First-principles data

[r2SCAN] Al3 Au2 Ni1 Sc1 Zr2 in Amm2, no. 38: 44 component of the elastic stiffness tensor in Voigt notation = 59.7 GPa, 55 component of the elastic stiffness tensor in Voigt notation = 95.5 GPa, 66 component of the elastic stiffness tensor in Voigt notation = 91.5 GPa
[r²SCAN+rVV10] C12H16BN6NaS3 in P-1: 44 component of the elastic stiffness tensor in Voigt notation = 3.6 GPa, 55 component of the elastic stiffness tensor in Voigt notation = 11.0 GPa, 66 component of the elastic stiffness tensor in Voigt notation = 8.6 GPa, 14 component of the elastic stiffness tensor in Voigt notation = 0.5 GPa, 15 component of the elastic stiffness tensor in Voigt notation = -0.9 GPa, 16 component of the elastic stiffness tensor in Voigt notation = -0.3 GPa